We ran DFT (LDA) on Ta7Ni in I4/mmm (on the lattice of V7Ni) and found that its calculated energy band gap is 0.00 eV.

When ordered Ba0.25Sr0.75ZrO3 in Amm2, #38 is calculated with optB86b-vdW, the calculated energy band gap is 3.54 eV.

We ran HISS on HfZr2VN4 in C2 (no spin) and found that its calculated energy band gap is 0.00 eV.

When Ge3H3O6Sc in R3m, #160 (under an applied pressure of 3 GPa) is calculated with PBE0, the calculated energy band gap is 3.54 eV.

When Nb2Os3Sn2 in R3m, #160 is calculated with DFT (r2SCAN), the calculated energy band gap is 0.26 eV.

We ran PBEsol+DMFT on GePdSe4 in P2/m, #10 (+1% isotropic strain within the (100) plane) and found that its calculated energy band gap is 0.00 eV.

When Mo3VS8 in Cmcm is calculated with GFN1-xTB (tight binding) (remark: doubtful: it relaxed to a cell whose proportions differ from the given one's by over 8%), the calculated energy band gap is 0.00 eV.

When AuBa4Cu2 in P-1, #2 (P-1 configuration) is calculated with r2SCAN+D4, the calculated energy band gap is 0.00 eV.

When Ti2W7 in P-3m1 (+1.2% uniaxial strain along [1-100]) is calculated with MS0, the calculated energy band gap is 0.00 eV.

We ran DFT (r2SCAN) on Au4BiIn2Sb in Amm2, #38 (+1.6% [010] uniaxial strain) and found that its calculated energy band gap is 0.00 eV.

When LiCN in Pnma (+3.6% shear strain between [001] and [010]) is calculated with hybrid DFT (HSE06), the calculated energy band gap is 7.40 eV.

When La7O12Y in Pm, #6 is calculated with PBE0-1/3, the calculated energy band gap is 5.21 eV.